| formula | case | method | remark | log10 of the equilibrium fractional coverage by the intact molecule at 250 °C, ignoring reactions |
|---|---|---|---|---|
| clean (100)-oriented TiN surface | RuO4 adsorbed on a full inhibitor layer of hexafluoroacetylacetone (enol) (bound by Hhfac → C5HO2F6* + ½ H2; 2.8 per nm²), less one molecule per cell,, 1.78 nm² cell, gas at 10 Pa | transition-state theory on rev-vdW-DF2//r²SCAN+rVV10 | not checked against measurements; its electronic state is in doubt; with estimated vibrations | 0.0 |
| a-HfO2 (6.7 OH/nm²) | HfCl4 adsorbed on a full inhibitor layer of butyltrihydroxysilane (bound by Si(nBu)(OH)3 + OH* → SiC4H11O3* + H2O; 4.2 per nm²), less one molecule per cell,, 1.19 nm² cell, gas at 10 Pa | transition-state theory on rev-vdW-DF2//r²SCAN+rVV10 | not checked against measurements; one patch of a glass that a learned potential made; the reference layer relaxed to a lower form; with estimated vibrations | -0.3 |